DFT results

HSE06 hybrid DFT predicts that trigonal Na3InCl6(0001) (18.5 Å thick film) has an electron affinity (EA) of 4.1 eV. HSE06 hybrid DFT gives tetragonal Mg2Sc3Hf intermetallic (space group P4/mmm) an elastic stiffness c33 of 74.92 GPa, an elastic stiffness c44 of 63.99 GPa, an aggregate compressional wave velocity V_P of 5.089 km/s, an isotropic aggregate V_S of 3.024 km/s and a Debye temperature Θ_D from the average sound velocity of 347.7 K. HSE06+D3(BJ) gives a sheet of NbMoS3Se (space group Cm) (2 layers) (remark: doubtful: the run may have ended in a false, metastable or unconverged electronic or spin state) a magnetic moment of 0.0 μB/atom. HSEsol predicts that a (101)-oriented surface of tetragonal RuNi8 intermetallic (space group I4/mmm) (12.7 Å thick film) has a maximum local spin moment of 1.790 μB.